DFT results

formula  symmetry  system  theory  remark  result
trigonal MnIr3Al2  P-3m1  up-up-down-down spin configuration  DFT-LDA  -  calculated bandgap 0.00 eV
tetragonal CClN  I4mm  -  HSE06+D3(BJ)  -  calculated direct band gap 7.061 eV
monoclinic Ag2CdPbO4  P2/m  -  DFT (PBEsol)  doubtful: it relaxed to a cell whose proportions differ from the given one's by over 8%  volume 13.9 Å^3/atom
orthorhombic RuPt4NiSi4  Amm2  -  PET-OMat-S (machine-learned potential)  -  lowest ω_opt(Γ) (< 0 if imaginary) 69.67 cm⁻¹
orthorhombic Ta4IrCd3  Pmmm  -  DFT (PBEsol)  -  volume 17.4 Å^3/atom
spinel ZnTi2O4  -  biaxially strained by -1% in the (111) plane  GFN1-xTB (tight binding)  -  DOS within ~0.4 eV of E_F 1.263 states/eV per atom; E_strained − E_unstrained 0.790 meV per atom; mean in-plane stress (negative in compression) -1.543 GPa
monoclinic Ta4InGa  C2/m  ε_biax = +2% in the (001) plane, all other strains zero  CHGNet 0.3.0 (machine-learned potential)  doubtful: it relaxed to a cell whose proportions differ from the given one's by over 8%  E_strained − E_unstrained 14.93 meV per atom; mean in-plane stress (negative in compression) 6.291 GPa
trigonal In2B6N5P3  P3m1  -  DFT (PBEsol)  -  calculated bandgap 0.00 eV
rhombohedral Cu4Sn  R-3m  -  r2SCAN meta-GGA  -  calculated bandgap 0.00 eV
cubic scandium bismuthide  Pm-3m  -  r2SCAN meta-GGA  -  a-axis lattice constant 3.715 angstrom; D_calc 8.226 g/cc; mean NN distance 3.217 angstrom
orthorhombic Cu2TiSe2Te  Imm2  -  r2SCAN+rVV10  -  enthalpy of formation -0.52 eV atom⁻¹
cubic LaPb  Pm-3m  -  HSEsol+SOC  -  calculated bandgap 0.00 eV
monoclinic MgZnSiO4  Cm  -  MACE-MPA-0+D3(BJ) (machine-learned potential)  -  K_0 169 GPa
monoclinic SrLi2Y3S6  C2/m  -  vdW-DF-cx  -  volume 21.4 Å^3/atom
rhombohedral MnTiCl6  R-3  -  r2SCAN meta-GGA  -  volume 22.6 Å^3/atom
Ag2BiGaSe4  P-1  P-1 order  WC  -  CBM effective mass 0.28 m0
orthorhombic Mg4CuS5  Immm  -  r2SCAN meta-GGA  -  DOS within ~0.2 eV of E_F 0.369 states/eV per atom
triclinic C34H20F4O2  P-1  at 6 gigapascals  rev-vdW-DF2  doubtful  orientationally averaged effective hole mass (harmonic average) 1.444 m0
monoclinic NaTiSe4  P21/c  biaxially strained by +3% in the (010) plane  DFT (PBEsol)  -  lowest ω_opt(Γ) (< 0 if imaginary) 29.04 cm⁻¹
rhombohedral Cd2Zn3Ga3  R32  biaxially strained by +2% in the (0001) plane  HSE06 hybrid DFT  doubtful  DOS within ~0.2 eV of E_F 0.252 states/eV per atom
tetragonal Zr2MoSi2  P4/mbm  under +5.4% shear between [110] and [001]  TPSS  -  R(589 nm) 54.65 %; real refractive index (589 nm) 3.719; optical extinction coefficient at a wavelength of 589 nm 3.245; real refractive index (193 nm) 2.229; optical extinction coefficient at a wavelength of 193 nm 2.509
SiTe  Cmc21  +0.75% uniaxial strain along [001]  r2SCAN+rVV10  doubtful: two programs disagree under rev-vdW-DF2  lattice constant b 14.69 angstrom
rhombohedral MnAl2TiO6  R3  biaxially strained by -1% in the (0001) plane  DFT (PBEsol)  not the ground state  maximum spin magnetic moment on a single atom 4.002 μ_B; E_strained − E_unstrained 2.786 meV per atom; mean in-plane stress (negative in compression) -4.791 GPa
tetragonal sodium orthotantalate  I-42m  -  DFT (PBEsol)  doubtful  orientationally averaged effective hole mass (harmonic average) 6.274 m0